HSE06 run on sapphire (alumina), magnesium-on-aluminum substitution (MgAl), charge 0, spin 1/2, about C1 symmetry, nucleus: Al with 6 O at 1.83 to 2.05 Å, 2.05 Å from the atom with the most spin (remark: the isotropic part lacks core polarization) finished: ²⁷Al isotropic hyperfine coupling constant = -9.02 MHz, b(²⁷Al) = (A∥ − A_iso)/2 = 0.83 MHz
DD-PBE0 on HSE06 geometries run on AlN (aluminum nitride), carbon interstitial defect (C(i)), charge +1, spin 1/2, about Cs symmetry, nucleus: Al with 4 N at 1.85 to 1.91 Å, 1.91 Å from the atom with the most spin (remark: the isotropic part lacks core polarization) finished: ²⁷Al isotropic hyperfine coupling constant = -5.74 MHz, b(²⁷Al) = (A∥ − A_iso)/2 = -0.70 MHz